## Ca2 Co1 Pt3 (R-3m)
r²SCAN results
remark: not the ground state
cell volume per atom: 18 Å³ per atom

## Nb1 O6 Pb2 Ti1 (P4/mmm), under biaxial strain of +2% in the (001) plane, other dimensions fixed
r²SCAN results
remark: without LO-TO splitting
highest optical phonon frequency at Γ: 602 cm^-1

## K1 P1 S1 Se2 (Immm)
r²SCAN results
remark: without LO-TO splitting
highest optical phonon frequency at Γ: 520 cm^-1

## F6 Ir1 Sn1 (R-3)
HSE06 results
remark: doubtful: it relaxed to a cell whose proportions differ from the given one's by over 8%
computed energy band gap: 0.0 eV

## cadmium(II) selenide (P4<sub>2</sub>/mnm), +3.6% shear deformation between [110] and [001]
HSE12 results
softest optical mode frequency at q = 0 (negative if unstable): 17.43 cm^-1

## Ge1 Nb5 (Cmmm)
PBEsol results
polycrystalline transverse sound velocity: 2.040 km/s
elastic-constant Debye temperature T<sub>D</sub>: 267.6 K

## Ga2 Mn1 Ru3 (P-3m1)
PBEsol results
softest optical mode frequency at q = 0 (negative if unstable): 150.1 cm^-1

## Cd1 F6 In1 Rb1 (P312)
r²SCAN results
remark: doubtful: two programs disagree under PBEsol
reciprocal of the direction-averaged inverse hole effective mass: 7.138 m0

## GaIn3Sb3As (Pmm2)
PET-MAD-S 1.6 (machine-learned potential) results
softest optical mode frequency at q = 0 (negative if unstable): 44.22 cm^-1

## trigonal elemental selenium, ε_[1-100] = +1.5%, uniaxial
MACE-MPA-0+D3(BJ) (machine-learned potential) results
strain energy: 0.256 meV/atom
σ (uniaxial, tension positive): 0.193 GPa

## Br6 Li2 Na1 P1 (R-3)
PBEsol results
reciprocal of the direction-averaged inverse hole effective mass: 2.516 m0
Voigt–Reuss–Hill shear modulus: 9.21 GPa
Young's modulus (Voigt–Reuss–Hill average): 22.98 GPa
stiffness matrix element C11: 41.12 GPa
stiffness matrix element C12: 11.97 GPa

## B2 Cd1 Ge1 O6 (R-3)
r²SCAN results
softest optical mode frequency at q = 0 (negative if unstable): 142.1 cm^-1
mean phonon thermal conductivity κ<sub>ph</sub> at a temperature of 300 K: 11.15 W/(m K)
lattice thermal conductivity κ<sub>⊥</sub> (normal to c) at 300 K: 12.86 W/(m K)
lattice thermal conductivity κ<sub>L</sub> along c at 300 K: 7.730 W/(m K)
Tr(κ<sub>L</sub>)/3 at 300 K with zero isotopic mass variance: 11.52 W/(m K)

## SrMn2Sb2 (I4/mmm), at 0.5 GPa
MS-PBEl results
computed minimum direct band gap: 0.663 eV

## Ti2HfN3 (Immm)
MS-B86bl results
average DOS within approximately ±0.2 eV of the Fermi level: 0.404 states/eV per atom

## In1 Ti1 (P4/mmm)
PBEsol results
cell volume per atom: 18 Å³ per atom

## Ga2 In1 P3 (I-4m2), (001) in-plane biaxial strain of +1.5%
PBEsol on HSE06 bands with spin–orbit coupling results
μ<sub>n</sub> (directional avg., T = 300 K): 2105 cm²/(V s)
mean mobility of electrons parallel to the strained plane at T = 300 K: 2297 cm²/(V s)
300 K electron mobility, perpendicular to the plane of strain: 1720 cm²/(V s)
orientation-averaged mobility of holes at 300 K: 174.2 cm²/(V s)
mean in-plane hole mobility at 300 K (plane of strain): 171.0 cm²/(V s)
p-type carrier mobility at 300 K, perpendicular to the plane of applied strain: 180.6 cm²/(V s)